First-principles data

Formula; Space group; Method; E_form [eV atom⁻¹]
cubic Ba₂CaSeO₆; Fm-3m, #225; LDA; -2.56
tetragonal RuPt₂Zn; I-4m2, #119; MS2; -0.13